Simulation summary

alpha-GaN, manganese substituting for gallium paired with tin substituting for gallium, charge +1, spin 2, about C1 symmetry, nucleus: Ga with 4 N at 1.94 to 1.95 Å, 3.11 Å from the atom with the most spin by r2SCAN on HSE06 geometries -> ⁶⁹Ga nuclear quadrupole coupling eQV_zz/h -3.37 MHz, Voronoi atomic spin population ρ 0.012 electrons
β-Ga2O3 (space group C2/m, monoclinic), beryllium substituting for gallium paired with magnesium substituting for gallium, charge -1, spin 1/2, on the Ga site with 4 O at a mean 1.84 Å and the Ga site with 6 O at a mean 2.00 Å, about C1 symmetry, nucleus: Ga with 4 O at 1.83 to 1.86 Å, 3.53 Å from the atom with the most spin by DD-PBE0 on HSE06 geometries -> ⁶⁹Ga nuclear quadrupole coupling eQV_zz/h -18.3 MHz, Voronoi atomic spin population ρ -0.001 electrons